{"formula": "Hf2TiS6", "sg": "#12", "case": "Al_Ti center", "xc": "DD-RSH-CAM", "remark": "further charges may be stable", "trap level E_t − E_v (1+/1-) [eV]": 0.08, "trap depth E_c − E_t (1+/1-) [eV]": 1.44}